Calculated properties

crystal, space group, case, theory, remark, result
COH on a ScSi(010) surface terminated by both Sc and Si atoms (indexed with c < a < b), -, -, r2SCAN+rVV10//rev-vdW-DF2, "the same calculation in rev-vdW-DF2 missed its lab check; the program warned about an electronic state; some starts fell apart, so it may be short-lived", "formation energy taking CH4(g), H2O(g) and H2(g) as reference states 2.32 eV"
bare Ru(0001), -, "reaction [C4H7O]* + Hf(NEtMe)4 → NEtMe* + [C4H7O]Hf(NEtMe)3* (Hf(NEtMe)4 = tetrakis(ethylmethylamido)hafnium) at a full inhibitor layer of butanal (bound by butanal → C4H7O* + ½ H2; 3.8 per nm²), 1.57 nm² cell, gas at 10 Pa", transition-state theory on optB88-vdW//r2SCAN+rVV10, "not checked against measurements; from a constrained structure, not a true saddle; with estimated vibrations", "log10 of the first-order rate constant for reaction of the adsorbed species, in s⁻¹, at 250 °C -7.6"
gas-phase dissociative electron attachment e⁻ + GeMe3(SiH3) → GeMe2(SiH3)⁻ + CH3, -, -, CCSD(T)//ωB97X-D3(BJ), not checked against measurements, reaction threshold energy from thermochemistry at 0 K 1.67 eV
Al5Mo, R-3c, Al-Mo divacancy, DFT-PBEsol, the same calculation in r2SCAN missed its lab check on diffusion in compounds; a lower path may exist, "Em in the basal plane 3.56 eV; Q⊥c (formation plus migration), stoichiometric crystal at 300 °C 5.62 eV"
p-OSG (SiCOH) with 2 CH3 per 3 Si (cell composition Si27C18O45H54), -, "reaction Si-O + NH3 → Si-NH2 + H-O of one molecule with one Si-O bond, attack at the Si of one SiO4 unit, 1.63 Å bond taken as typical, leaving O shared by 2 Si with a bridging angle of 137°", r2SCAN on r2SCAN+rVV10 geometries, "barely checked against measurements; the glass is a bond-switching model; probably about 0.2 eV too low, to judge by coupled cluster on molecules", relative TS energy ΔETS (w.r.t. the gas-phase reactant and guest-free glass) 1.81 eV; E_act with respect to the molecule's most favorable state next to the bond 1.44 eV
electron-impact cracking of ZrCl(OH)2 gas to ZrCl(OH)⁺ + OH + 2e⁻, -, -, CCSD(T)//ωB97X-D3(BJ), not checked against measurements, reaction threshold energy from thermochemistry at 0 K 12.49 eV
W2C, P-31m, "Ti migration by the vacancy mechanism, on W's site, paired with a vacancy of W", DFT-r2SCAN, not checked against measurements, "Eb(solute–vacancy), with Eb > 0 for attraction 0.04 eV"
gas-phase reaction IrO3 → IrO2 + O, -, -, ωB97M(2)//PBE0-D3(BJ), not checked against measurements, 298 K enthalpy of reaction 408.5 kJ/mol